r²SCAN+rVV10 gives the (0001) CdPbTeO₆ surface (space group P3̄1c) an IP of 7.72 eV.
r²SCAN predicts that MnIn4As5 (space group I-4) has an atomic volume of 27.4 Å³ per atom.
r²SCAN+rVV10 predicts that In₂CdGeP₄ (space group I4̄2m) has a modulus of rigidity of 36 GPa and a modulus of elasticity of 93 GPa.
HSE06, as a correction to r²SCAN predicts that the (42-1) surface of Gd2MoO6 (space group C2/c) (remark: about 1.6 eV more on a face of like energy) has a HSE06 electron affinity of 3.59 eV and an ionization energy I from DFT-HSE06 of 7.05 eV.
r²SCAN+rVV10 gives GaAsO₄ (space group Imma) an energy separation to the next conduction band at the CBM of 1.89 eV, a minimum splitting between the top two valence bands near the VBM of 0.00 eV, a minimum eigenvalue of the hole effective-mass tensor of 0.97 m0, a largest principal effective mass of holes of 12.4 m0, a depth of the highest opposite-spin valence state below the valence band maximum of 0.00 eV and a vertical energy spacing from the valence band edge to the next band below of 0.14 eV.
r²SCAN gives H at an interstitial site in In₄AuNa (space group Cmcm) a binding energy E_b of one inserted H atom of -0.55 eV, a V(host + one H atom) − V(host) of 7.7 Å^3 and a change in total magnetic moment of the cell on adding one H atom of 0.00 Bohr magnetons.
r²SCAN+D4 gives the (001) GaTe surface (space group Cmc2₁) a surface energy of 0.11 J m⁻².
r²SCAN+rVV10 gives ReW₁₈S₃₅ (space group P3m1) a density of 7.93 g/cm^3, a ΔE vs. competing phases of 84 meV per atom and a cohesive energy (E_coh) of 5.75 eV atom⁻¹.
r²SCAN predicts that Al₄InNa₃K₂Rb₆F₂₄ (space group Cm) has a magnetization M of 0.00 Bohr magnetons per atom.
r²SCAN predicts that Al₂YLaO₆ (space group Pmn2₁) has a flatness of the equilibrium crystal shape of 1.06.
r²SCAN gives CaSc2O (space group P4/nmm) an E_f of -1.52 eV atom⁻¹.
r²SCAN+rVV10 predicts that Hf₈Hg₃B₄Bi₅ (space group P6̄m2) has a density of 12.17 g/cm^3, a ΔE vs. competing phases of 23 meV per atom, a cohesive energy (E_coh) of 5.15 eV atom⁻¹ and an electronic density of states at the Fermi level N(E_F) of 0.31 per eV per atom.